Calculated properties

| Crystal | Space group | System | Method | Result |
|---|---|---|---|---|
| NbIr2Te6 | C2/m | - | r2SCAN+rVV10 | formation energy -0.34 eV/atom |
| MgB<sub>12</sub>H<sub>12</sub> (magnesium dodecahydro-closo-dodecaborate) | Cc, No. 9 | - | r2SCAN+rVV10 | hole density of states mass 3.3 m_e; effective density of valence states at 300 K 1.5e+20 per cm³; distance to the next valence band 0.00 eV |
| Mn<sub>2</sub>ZrWO<sub>8</sub> | Cmmm, No. 65 | - | r2SCAN+U | quadrupole coupling size (Zr) 31.9 MHz; highest NQR line (Zr) 9.55 MHz; field gradient Vzz (W) 26.0 ×10²¹ V/m²; field gradient's asymmetry (W) 0.29 |
| Ni<sub>2</sub>GeF<sub>8</sub> | C2/m, No. 12 | - | r2SCAN+U | shear modulus 37.7 GPa; Young's modulus 99.0 GPa; Poisson ratio 0.31; density 4.64 g/cm³; hydrostatic bulk modulus 86.6 GPa; universal anisotropy index 2.1 |
| RbGd(SO4)2·H2O | P21/c | 155Gd Mössbauer spectrum | r²SCAN | isomer shift against a source in SmPd3 (Gd) 0.61 mm/s; quadrupole coupling (Gd) -1.78 mm/s; field gradient Vzz (Gd) -4.05 ×10²¹ V/m²; field gradient's asymmetry (Gd) 0.87 |
| Fe<sub>5</sub>Si<sub>2</sub>B | I4/mcm, No. 140 | - | r²SCAN | mean Bader charge (Fe) 0.17 e; mean Bader charge (Si) -0.12 e; mean Bader charge (B) -0.61 e |
| FeNi<sub>9</sub>Si<sub>2</sub> | P4/mmm, No. 123 | - | r²SCAN | resistivity times mean free path along worst axis 30.9 ×10⁻¹⁶ Ω m²; spin polarisation of current 64 % |
| La<sub>3</sub>Pd<sub>3</sub>Pt | Imm2, No. 44 | - | r²SCAN | resistivity times mean free path along worst axis 22.6 ×10⁻¹⁶ Ω m² |